rock-salt LaSe(1 1 0) surface, film 12.7 angstroms in thickness
functional: LDA
theoretical energy band gap: 0.00 eV
expt.: bulk LaSe (NaCl type, Fm-3m): band gap = 0 eV (a metal, no gap)

NaAu2CdGe2 [Imm2]
functional: PBE
electronic DOS in a window of about ±0.2 eV centered on the Fermi energy: 0.268 states/eV per atom
G_VRH: 15.59 GPa
VRH-averaged elastic modulus E: 42.23 GPa

hexagonal LaCl3(0001) surface, film 6.5 angstroms in thickness
functional: PBEsol
CBM depth below vacuum: 3.02 eV

L12 Fe3Pt(1 1 1) surface [Pm-3m, cubic], film 6.4 angstroms in thickness
functional: PW91
electronic DOS in a window of about ±0.2 eV centered on the Fermi energy: 1.266 states/eV per atom
DOS spin polarization near EF: -66.37 %
largest on-site spin moment: 2.918 Bohr magnetons